Within r²SCAN, BaSrPt4 in F-43m is found to have a plasma frequency of 3.89 eV, a rms Fermi velocity of 4.45 ×10⁵ m/s and a resistivity times mean free path of 15.5 ×10⁻¹⁶ Ω m².

Within r²SCAN, AlScY2 in P4/mmm, tetragonal is found to have a plasma frequency of 2.28 eV, a rms Fermi velocity of 2.57 ×10⁵ m/s, a resistivity times mean free path of 26.9 ×10⁻¹⁶ Ω m², a lowest plasma frequency of 1.64 eV, a highest plasma frequency of 2.54 eV and a resistivity times mean free path along best axis of 22.5 ×10⁻¹⁶ Ω m².

Sc5Si3 in I4/mcm, tetragonal was studied in r²SCAN, where its plasma frequency equals 1.78 eV, its rms Fermi velocity equals 1.81 ×10⁵ m/s, its resistivity times mean free path equals 32.0 ×10⁻¹⁶ Ω m², its lowest plasma frequency equals 1.54 eV, its highest plasma frequency equals 2.17 eV and its resistivity times mean free path along best axis equals 25.6 ×10⁻¹⁶ Ω m².

Au2BiSr5 in I4/mcm, tetragonal was studied in r²SCAN, where its plasma frequency equals 2.01 eV, its rms Fermi velocity equals 3.53 ×10⁵ m/s, its resistivity times mean free path equals 46.2 ×10⁻¹⁶ Ω m², its lowest plasma frequency equals 1.92 eV, its highest plasma frequency equals 2.05 eV and its resistivity times mean free path along best axis equals 44.9 ×10⁻¹⁶ Ω m².